DFT results

Formula  System  Theory  Remark  Result
Cl adatom on Si-terminated tetragonal WSi<sub>2</sub>(112) at a N(CH<sub>3</sub>)<sub>2</sub> precoverage of 4.0 nm⁻²  supercell area of 1.24 nm²  rev-vdW-DF2  -  shortest bond from adsorbate Cl to surface Si 2.15 Å
amorphous In-Ga-Zn-O (In:Ga:Zn = 1:4:1)  Ga atom (bonded to 4 O at 1.81 to 1.89 Å) (the 4th highest in coupling of 4 such), quenched structure 3, no defects  HSE06 on r2SCAN geometries  such values missed their lab check; a learned potential made the glass; the sign means little, as η is near 1  quadrupole coupling C_Q of ⁷¹Ga -17.3 MHz